DFT-r2SCAN gives an O atom (bonded to 3 In and 1 Zn; to 4 In and 1 Zn without the defect; 3.54 Å from the defect) at an O vacancy (charge 0; the missing O was bonded to 4 In; nearest metals In at 1.5 Å, In at 2.1 Å, In at 2.2 Å, In at 2.6 Å and Zn at 3.7 Å) in amorphous In-Ga-Zn oxide (In:Ga:Zn = 5:1:6) (remark: such values missed their lab check; a learned potential made the glass) an oxygen-17 quadrupolar coupling C_Q of 1.76 MHz and a ηQ of 0.13.